Simulation summary

formula & space group & system & functional & remark & result \\
\hline
parallel bilayer of H-WTe2 on HfS2 in AbC CaC stacking & - & anion positions in capital letters, lowest plane first, strained to remove the lattice mismatch & DFT (LDA) & not checked against measurements; rough, as the gap is nearly or fully closed & energy relative to AbC AbA stacking 84.57 meV per unit cell; interlayer spacing between the facing atomic planes 3.709 Å; electrostatic potential step (vacuum above minus below) 504.6 mV \\
diamond-cubic Ge & Fd-3m & S on Ge's site next to interstitial O, at the measured lattice, charge +1, Cs symmetry, local vibrational mode: the highest of 3, an asymmetric Ge-O-Ge stretch & DFT (r2SCAN) & the cell may be too small & harmonic wavenumber 836 cm-1; harmonic wavenumber (64-site cell, one k-point) 851 cm-1; harmonic wavenumber (¹⁸O in place of ¹⁶O at the defect's O) 792 cm-1 \\
hydroxylated monoclinic HfO2(-111), with 2.3 terminal OH and 2.3 bridging OH per nm² & - & C atom (in C6H14O3V; bonded to H, O and 2 C; one of 2 alike) of the adsorbed product of the step O-H* + VO(OiPr)3 → O-VO(OiPr)2* + iPrOH, coverage 0.76 per nm² & PBEsol ΔSCF on r2SCAN+rVV10 geometries & its lab check passed, but had no case like this; the product may have lower forms & core-level C 1s binding energy (from the vacuum level of the adsorbate-free surface, calibrated to one measured line) 291.19 eV \\
α-cristobalite SiO₂(101) surface with 4.9 single silanol groups per nm² & - & band of the O-H stretch of weakly hydrogen-bonded OH bonded to Si (the higher in wavenumber of 2 such; 2 modes per cell) at the reacting site before the step O-H* + Hf(NEtMe)4 → O-Hf(NEtMe)3* + HNEtMe, cell area 1.6 nm² & DFT-PBEsol & not checked against measurements & infrared intensity (per cell, field normal to the surface) 3.4 km/mol \\
step SiH₄* + I* -> SiH₃* + HI* on Si-terminated tetragonal MoSi₂(112) at 5.6 I per nm² precoverage & - & surface cell area 1.24 nm² & harmonic transition-state theory on r2SCAN+rVV10//rev-vdW-DF2 & the same calculation in rev-vdW-DF2 missed its lab check on clean surfaces' barriers; the surface itself rearranges; the layer rearranges into a higher form than its reference, and a lower one may exist; the search may have missed a lower arrangement of the layer & log10 of the forward rate constant in s⁻¹ (200 °C, per site at unit coverages) -3.7; log10 of the forward rate constant in s⁻¹ (300 °C, per site at unit coverages) -0.9; log10 of the forward rate constant in s⁻¹ (400 °C, per site at unit coverages) 1.0 \\
reaction ZrCpCl3* + SiCl3* → ZrCpCl2* + SiCl4* on Si-terminated ZrSi2(021) (axes c < a < b) & - & - & r2SCAN+rVV10//rev-vdW-DF2 & the same calculation in rev-vdW-DF2 missed its lab check; only an estimate, as no saddle converged; further bonds break past the saddle & activation barrier from the separately adsorbed reactants 0.77 eV \\
Si vacancy near the interface of SiO₂ on the polar faces of 4H-SiC (model 3) & - & 4H-SiC (0001) (Si face) against SiO₂, interface 1, 0.6 Å deep on the 4H-SiC side, C_3O_1 site & hybrid DFT (HSE06) & one site in one model; a metastable level; includes a wider rearrangement of the stack; this method missed its lab check; includes rebonding & vertical level above valence band of 4H-SiC (charge -1 to -2) 3.12 eV; relaxation energy after the vertical transition (charge -1 to -2) 1.01 eV; vertical level above valence band of 4H-SiC (charge -2 to -1) 1.56 eV; relaxation energy after the vertical transition (charge -2 to -1) 0.56 eV; mass-weighted displacement ΔQ between the charge states (-1/-2) 10.6 amu^½ Å \\
reaction CH₂CH₂CO* + O* → CHCH₂CO* + OH* on the Ir(100) surface & - & - & optB88-vdW//rev-vdW-DF2 & the same calculation in rev-vdW-DF2 missed its lab check & activation barrier from the separately adsorbed reactants 1.12 eV \\
InAl3As4 & P-43m & interstitial W, an ordered alloy & DFT (r2SCAN) & - & Bader charge of the W atom (defect charge +3) 0.55 e; Bader charge of the W atom (defect charge +2) 0.22 e; Bader charge of the W atom (defect charge +1) -0.14 e; Bader charge of the W atom (defect charge 0) -0.42 e \\
In-Ga-O in the amorphous phase (In:Ga at. ratio 2:1) & - & O atom (bonded to 2 In and 1 Ga at 1.87 to 2.10 Å), non-defective cell, melt-quench realization 4 & LAK on r2SCAN geometries & such values missed their lab check; a learned potential made the glass & quadrupole coupling C_Q of ¹⁷O 4.80 MHz \\
O-covered W(110) (0.50 ML, threefold sites, 2×1) & - & Cl atom (in Cl3Hf; bonded to Hf; one of 2 alike) of reacted HfCl4 (split into Cl3Hf (on O and W) and Cl (on W)), adsorbed at a surface density of 0.88 × 10¹⁴ per cm² & PBEsol ΔSCF on r2SCAN+rVV10 geometries & its lab check passed, but had no case like this; other products may be lower & core-level Cl 2p3/2 binding energy (from the Fermi level, calibrated to one measured line) 198.67 eV \\
amorphous In-Ga oxide (In:Ga = 3:1) & - & In atom (bonded to 6 O; 3.21 Å from the defect) at an O vacancy (charge +2; the missing O was bonded to 2 In and 1 Ga; nearest metals Ga at 2.1 Å, In at 2.5 Å, In at 2.7 Å, In at 3.1 Å and In at 3.2 Å) & DFT (r2SCAN) & such values missed their lab check, which had only other elements; a learned potential made the glass & quadrupole coupling C_Q of ¹¹⁵In -196 MHz; field-gradient asymmetry η 0.67 \\
reaction Ru(cymene)(chd)* → Ru(cyclo[C(C(CH3)2)CHCHC(CH3)CHCH])(chd)* + H* on Ru(0001) precovered with 7.5 O per nm² & - & 1.59 nm² cell, chd: 1,3-cyclohexadiene, cymene: p-cymene & RPBE//rev-vdW-DF2 & includes a transfer of charge that depends on the cell, and is probably overstated & activation barrier from the adsorbed reactant 1.34 eV \\
adsorbate-free rutile-type TiO₂(110) & - & ordered monolayer of the phosphonic acid C7H9O3P (R-PO(OH)2 → RPO3H* + H*, R = benzyl, H* on a surface anion), 1-molecule cell, 2.61 molecules/nm² & BEEF-vdW on rev-vdW-DF2 geometries & not checked against measurements; sensitive to the slab's thickness & reaction energy per molecule (from the uncoated surface and the gas, negative if favourable) -2.17 eV \\
the reaction SiH3N(CH3)2* → SiH2N(CH3)2* + H* on Si-terminated NbSi2(10-12) precovered with 5.2 I per nm² & - & 1.53 nm² cell & harmonic transition-state theory on RPBE//rev-vdW-DF2 & the surface itself rearranges; the layer rearranges into a higher form than its reference, and a lower one may exist; any barrier to entering the layer is left out; no saddle, as the path falls straight to the products; may be too fast, as any rise to the separated fragments isn't counted & log10 of the reaction probability per collision from the gas (300 °C, if the layer doesn't block it) -14.8 \\
diffusion of Zn along the Cu(111)–Ti(0001) coincidence boundary & - & CSL-type match of 4:3 surface cells, in-plane rotation 30°, Ti strain -0.6% and -0.6% & DFT-PBEsol & the same calculation in r2SCAN missed its lab check; an idealized interface & energy of the substitutional Zn above the most stable state of Zn there 0.00 eV; energy of the pair of substitutional Zn and a vacancy on Cu sites above the most stable state of Zn there 0.73 eV; energy of the Zn interstitial or interstitialcy above the most stable state of Zn there 1.18 eV \\